DFT results

hexagonal Y$_{3}$NiAl$_{3}$Ge$_{2}$ [#189], (10-10) surface, d$_{slab}$ = 11.9 Å by vdW-DF (remark: doubtful: it includes the strain energy of another functional's geometry) -> surface energy per unit area 1.02 J m-2
rhombohedral K$_{4}$MnBr$_{6}$ [#167], neutral manganese monovacancy, 44-atom supercell by r²SCAN -> cell spin magnetic moment 13 Bohr magnetons, maximum local spin moment 4.548 Bohr magnetons
In$_{2}$GaTeSe$_{2}$, neutral indium monovacancy (site 1 of 4) in a sheet, 36-atom supercell by r²SCAN -> cell spin magnetic moment 1 Bohr magnetons, maximum local spin moment 0.210 Bohr magnetons
Ba2CoPtO6 [I4/mmm], Pd substituting for Pt, 1 in 4 by PBEsol (remark: not the ground state) -> density of electronic states g(E) within roughly 0.4 eV on either side of the Fermi level 0.640 states/eV per atom, spin polarization around the Fermi energy -60.07 %, cell spin magnetic moment 19.35 Bohr magnetons, maximum local spin moment 2.780 Bohr magnetons
La2AlSi [Pmc21], neutral La vacancy (15-fold site), 32-atom cell, from the pure elements by r²SCAN -> formation enthalpy 2.94 eV
hexagonal Ta$_{5}$MoN$_{6}$ [#174] by r2SCAN+SOC -> density of electronic states g(E) within roughly 0.4 eV on either side of the Fermi level 0.282 states/eV per atom
tetragonal BaRh$_{2}$Ge$_{2}$ [#139], (101) surface, d$_{slab}$ = 7.9 Å by BEEF-vdW -> E$_{vac}$ − E$_{F}$ 4.05 eV
tetragonal CaPtN [#131], neutral nitrogen monovacancy, 24 atoms per supercell, pure elements as reference by MACE-MPA-0 (machine-learned potential) -> formation enthalpy 1.26 eV
CdTe, zirconium replacing cadmium, substituted fraction x = 1/16 by r²SCAN -> energy of substitution 0.79 eV
tetragonal Hf$_{3}$ZrIn$_{4}$N$_{8}$ [#107] by r2SCAN+SOC (remark: doubtful: it includes the strain energy of another functional's geometry) -> mixing energy relative to HfInN$_{2}$ and ZrInN$_{2}$ in the P4/nmm structure -0.608 meV per atom
monoclinic Pt$_{3}$Sn$_{4}$ [#12], (001) surface, d$_{slab}$ = 10.8 Å by mBEEF -> density of electronic states g(E) within roughly 0.2 eV on either side of the Fermi level 0.493 states/eV per atom
V2Mo3Cr4 [P-3m1], (10-10) surface, 3.6 Å film by PBEsol -> surface energy per unit area 3.31 J m-2
monoclinic HfNbCoSi$_{2}$ [#12] by PBEsol -> density of electronic states g(E) within roughly 0.2 eV on either side of the Fermi level 0.582 states/eV per atom, VRH shear modulus G 113.3 GPa, VRH Young's modulus 285.4 GPa, Voigt-Reuss-Hill Poisson ratio ν$_{VRH}$ 0.259, longitudinal acoustic velocity (polycrystalline average) 6.281 km/s, aggregate shear-wave velocity V$_{S}$ 3.581 km/s
ScCu5 [P6/mmm], Pd substituting for Cu (6-fold site), 6.67% Pd by PBEsol -> density of electronic states g(E) within roughly 0.4 eV on either side of the Fermi level 0.544 states/eV per atom
rhombohedral Fe$_{6}$Co [#166] by BEEF-vdW -> net spin moment 2.30 μB per atom
ScRuIn, (10-10) film, slab thickness of about 11 Å, surface indexed in the ordered cell by PBEsol -> density of electronic states g(E) within roughly 0.2 eV on either side of the Fermi level 0.722 states/eV per atom